Computed values

- Ba3Si2As4 (C2/c), (001) surface: r2SCAN+rVV10 surface energy 0.49 J m⁻²
- ZrSc2 (C2/m, No. 12): r2SCAN+rVV10 elongation of the crystal's equilibrium form 1.01, particle flatness (Wulff model) 1.075, Wulff area ratio A_{hkl}/A_total for the dominant form 18 %, average surface energy γ_avg of the Wulff particle 1.55 J m⁻², formation energy ΔEf for a 5 nm crystallite 0.293 eV per atom, particle sphericity from the Wulff construction 0.95